Simulation summary

V5Ga3 in I-4m2, #119 by r²SCAN -> length of lattice vector a 3.669 angstrom, c-axis length 16.20 angstrom
Hf4InN in P2/m, Sn substituting for Hf (site 3 of 5), 6.25% Sn by r²SCAN -> length of lattice vector a 5.447 angstrom, b 3.232 angstrom, c-axis length 12.92 angstrom, average distance from the dopant site to its 12 nearest neighbors 3.177 angstrom, ΔV_atom/V_atom 0.385 %
LaAg2Si2 in I4/mmm, #139, Al incorporated on the Si sublattice, substituted fraction x = 1/10 by HISS -> near-Fermi-level density of states (DOS, window half-width ≈ 0.4 eV) 0.226 states/eV per atom
ErCoSi2 in Cmcm, #63 by mBEEF -> near-Fermi-level density of states (DOS, window half-width ≈ 0.2 eV) 0.893 states/eV per atom, spin polarization near the Fermi level -48.33 %, largest atomic spin magnetic moment 2.602 μ_B
Nb6Ru7 in R-3m, #166 by HISS -> near-Fermi-level density of states (DOS, window half-width ≈ 0.4 eV) 0.908 states/eV per atom
pyrochlore Lu2Ir2O7, S incorporated on the O sublattice (next to 4 Lu), substituted fraction x = 1/28 by r²SCAN -> length of lattice vector a 10.18 angstrom, average distance from the dopant site to its 4 nearest neighbors 2.450 angstrom, ΔV_atom/V_atom 3.490 %
GaAl2N3, (010) film, t_film ≈ 14 Å, surface ∥ parent {110}_cubic, outermost Al → B by HSEsol -> ionization potential 6.6 eV
Hf3Co2Ni4Si6 in C2/m by GGA-PBEsol -> near-Fermi-level density of states (DOS, window half-width ≈ 0.4 eV) 0.619 states/eV per atom, spin polarization near the Fermi level -4.04 %, largest atomic spin magnetic moment 0.362 μ_B
Ba4TeSeH4 in Cmmm, #65 by DFT-LDA (remark: doubtful) -> hole effective mass (harmonic mean over directions) 0.972 m_e
CrFe2Ni5 in I4/mmm, #139 by MEAM (force field) -> atomic volume 11 Å³/atom
VPt4 in I4/m, #87, (1 1 0) face, 4.3 Å thick layer by r²SCAN -> work function φ 5.4 eV
Pb2MgGeSe2S2 in C2, #5 by MN15 -> calculated band gap 2.0 eV
CrGe2F6 in P-1 by HSE -> largest atomic spin magnetic moment 3.753 μ_B
Li2HfCl6, sheet by rMS-RPBEl -> ionization potential 8.2 eV
La2Ru2CGe2 in C2/m, #12, Y incorporated on the La sublattice, substituted fraction x = 1/8 by r2SCAN+SOC (remark: doubtful: it includes the strain energy of another functional's geometry) -> substitutional energy 0.1 eV
NpCl3 in P6_3/m, #176, (0001) face, 6.3 Å thick layer by MACE-MPA-0 (machine-learned potential) -> surface formation energy 0.3 J m-2
Fe2Co3Pt2Ni in C2, #5 by r²SCAN -> near-Fermi-level density of states (DOS, window half-width ≈ 0.4 eV) 0.749 states/eV per atom, spin polarization near the Fermi level -66.19 %, largest atomic spin magnetic moment 3.079 μ_B
HfNbTe4 in P-3m1, #164, Ta incorporated on the Nb sublattice, substituted fraction x = 1/4 by rev-vdW-DF2 -> near-Fermi-level density of states (DOS, window half-width ≈ 0.4 eV) 0.457 states/eV per atom
Zr2S3 in P-31c, #163, Ta incorporated on the Zr sublattice (site 2 of 3), substituted fraction x = 1/16 by PET-MAD-S 1.6 (machine-learned potential) -> substitutional energy 2.1 eV
PtNiAl3 in P3m1, #156, (11-20) face, 8.2 Å thick layer by r²SCAN -> work function φ 4.8 eV
MgAlFe2Ni4C2 in I4/mmm, #139 by HSE (remark: doubtful: a missing or small moment may come from starting with too little spin, or none) -> heat of formation 0.1 eV atom⁻¹
CaIn6Ga in P4/mmm, #123, neutral interstitial B, 32-atom simulation cell, with respect to the elemental phases by HSE (remark: doubtful: it includes the strain energy of another functional's geometry) -> E_f 1.9 eV
TaWV2S8 in P-6m2 by r2SCAN+D3(BJ) -> near-Fermi-level density of states (DOS, window half-width ≈ 0.4 eV) 0.263 states/eV per atom, spin polarization near the Fermi level -24.86 %, largest atomic spin magnetic moment 1.086 μ_B
YRuGa3 in Pm-3m, Zn substituting for Ga (10-fold site), 1 in 18 by GGA-PBEsol -> substitutional energy 0.5 eV